DFT results

rigid-ion Morse (force field) predicts that delafossite ScCuO2 (space group R-3m) (+1.5% biaxial strain in the (0001) plane) has a total energy per atom referenced to zero strain of 4.614 meV/atom and a ⟨σ_∥⟩ (tension positive) of 3.773 GPa.